Compound; Case; Theory; d(As–Si) [Å]
gaseous As(SiH3)⁺; doublet, rearranged, cation of: (silyl)arsenic; ωB97X-D3(BJ); 2.242